{"formula": "(110) MgRuCoSi surface", "sg": "F4̄3m, #216", "case": "12.3 Å thin film", "xc": "DFT-LDA", "remark": "doubtful: it includes the strain energy of another functional's geometry", "surface energy [J/m²]": 2.08}
{"formula": "MgLu2Ge2", "sg": "P4/mbm", "case": "(100) surface, 14.1 Å film", "xc": "optB88-vdW", "remark": "doubtful: it includes the strain energy of another functional's geometry", "surface energy [J/m²]": 1.46}
{"formula": "(100) Ruddlesden-Popper barium orthostannate surface", "sg": "I4/mmm, #139", "case": "6.2 Å thin film", "xc": "HSE06 hybrid DFT", "surface energy [J/m²]": 0.95}
{"formula": "(112̄0) RuRh₂ surface", "sg": "P3̄m1, #164", "case": "4.0 Å thin film", "xc": "DFT (PBEsol)", "surface energy [J/m²]": 2.94}
{"formula": "(101̄0) Ca₃Mg₃In₂ surface", "sg": "P6̄2m, #189", "case": "6.9 Å thin film", "xc": "TM", "remark": "doubtful: it includes the strain energy of another functional's geometry", "surface energy [J/m²]": 0.93}
{"formula": "(110) VNiGa surface", "sg": "I4mm, #107", "case": "3.8 Å thin film", "xc": "r2SCAN meta-GGA", "surface energy [J/m²]": 1.89}
{"formula": "Ba2NH", "sg": "P-3m1", "case": "(11-20) surface, 7.7 Å film", "xc": "r2SCAN meta-GGA", "surface energy [J/m²]": 0.47}
{"formula": "(110) Pt₅Al surface", "sg": "P4/mmm, #123", "case": "3.9 Å thin film", "xc": "PET-OMat-S (machine-learned potential)", "surface energy [J/m²]": 1.72}
{"formula": "(101̄1) Ru₄Co surface", "sg": "R3̄m, #166", "case": "9.1 Å thin film", "xc": "DFT (PBEsol)", "surface energy [J/m²]": 3.21}
{"formula": "(100) Zn₅SSe₂Te₂ surface", "sg": "I4̄m2, #119", "case": "8.2 Å thin film", "xc": "DFT-LDA", "remark": "doubtful: it includes the strain energy of another functional's geometry", "surface energy [J/m²]": 0.52}
{"formula": "(110) MnNiSn surface", "sg": "F4̄3m, #216", "case": "6.1 Å thin film", "xc": "r2SCAN meta-GGA", "surface energy [J/m²]": 1.33}
{"formula": "(100) Ti₂Pt₂In surface", "sg": "P4/mbm, #127", "case": "11.0 Å thin film", "xc": "HSE06 hybrid DFT", "remark": "doubtful: it includes the strain energy of another functional's geometry", "surface energy [J/m²]": 2.08}